Formula & Symmetry & Theory & Result \\
\hline
HgGd2 & I4/mmm & r2SCAN & density ρ 9.98 g/cm^3; signed distance to the hull of all other phases (positive above) -51 meV atom⁻¹; atomization energy per atom 3.25 eV/atom; D(EF) 0.59 per eV per atom \\
MoPbO2 & C2/m & r2SCAN & shear modulus μ 27 GPa; modulus of elasticity in tension 75 GPa \\